Q: What does GGA-PBEsol give for triclinic NaFeClBr₃ (P1)?
A: The formation energy is -1.0 eV/atom.